Calculated properties

ωB97M-V/SMD//B3LYP-D4 predicts that the first transition state in the aqueous cleavage of the Si-Si bond of SiH2-Si on an edge of a ten-atom cage cut from silicon and capped with H, as on a (100) face (a cluster model of silicon) by NH2O⁻ (3 further explicit waters, etchant at 1 mol/L, associative path; at this point: Si-O forms) has a Wiberg bond index of the Si–Si bond to the leaving group of 0.98, a net atomic charge of the silicon centre from intrinsic atomic orbitals of 0.30 e, a q_IAO(leaving Si) of 0.04 e and a WBI(Si–O, forming) of 0.14.

ωB97M-V/SMD//B3LYP-D4 predicts that the second transition state in the aqueous cleavage of the Si-Si bond of Si(NH2)3-SiH3 (a cluster model of silicon-rich nitride) by F⁻ (3 further explicit waters, etchant at 1 mol/L, associative path; at this point: Si-Si breaks) has a Wiberg bond index of the Si–Si bond to the leaving group of 0.17, a net atomic charge of the silicon centre from intrinsic atomic orbitals of 1.81 e and a q_IAO(leaving Si) of -0.31 e.

ωB97M-V/SMD//B3LYP-D4 predicts that the second intermediate in the aqueous oxidation of the Si-Si bond of Si(OH)3-SiH(SiH3)2 (a cluster model of silicon) by H2O2 (3 further explicit waters, etchant at 1 mol/L, multistep oxidation; at this point: adduct) has a Wiberg bond index of the Si–Si bond to the leaving group of 0.85, a net atomic charge of the silicon centre from intrinsic atomic orbitals of 1.51 e and a q_IAO(leaving Si) of -0.06 e.

ωB97M-V/SMD//B3LYP-D4 predicts that the first intermediate in the aqueous cleavage of the Si-Si bond of SiH2-Si on an edge of a ten-atom cage cut from silicon and capped with H, as on a (100) face (a cluster model of silicon) by F⁻ with NH4⁺ (3 further explicit waters, etchant at 1 mol/L, its parts already together, associative path; at this point: adduct) has a Wiberg bond index of the Si–Si bond to the leaving group of 0.96, a net atomic charge of the silicon centre from intrinsic atomic orbitals of 0.50 e, a q_IAO(leaving Si) of 0.00 e and a Si-F Wiberg bond order (new bond) of 0.24.

ωB97M-V/SMD//B3LYP-D4 gives the intermediate in the aqueous oxidation of the Si-Si bond of SiF-Si at a corner of a ten-atom cage cut from silicon and capped with H, as on a (111) face (a cluster model of silicon) by HO2⁻ (3 further explicit waters, etchant at 1 mol/L, multistep oxidation; at this point: with the bond whole) a Wiberg bond index of the Si–Si bond to the leaving group of 0.93, a net atomic charge of the silicon centre from intrinsic atomic orbitals of 0.49 e and a q_IAO(leaving Si) of 0.51 e.

ωB97M-V/SMD//B3LYP-D4 predicts that aqueous SiF3-SiH2BH3⁻ (bond at the dash intact, prior to any attack) (remark: continuum solvation is poor at so high a charge) has a Wiberg bond index of the Si–Si bond to the leaving group of 0.93, a net atomic charge of the silicon centre from intrinsic atomic orbitals of 1.64 e, a q_IAO(leaving Si) of 0.29 e, an E_HOMO of -9.076 eV and a lowest virtual orbital energy εL (possibly a diffuse state) of 0.891 eV.

ωB97M-V/SMD//B3LYP-D4 predicts that the first intermediate in the aqueous cleavage of the Si-Si bond of SiH3-SiH3 (a cluster model of silicon) by HF2⁻ (2 further explicit waters, etchant at 1 mol/L, associative path; at this point: adduct) has a Wiberg bond index of the Si–Si bond to the leaving group of 0.98, a net atomic charge of the silicon centre from intrinsic atomic orbitals of 0.53 e, a q_IAO(leaving Si) of 0.34 e and a Si-F Wiberg bond order (new bond) of 0.24.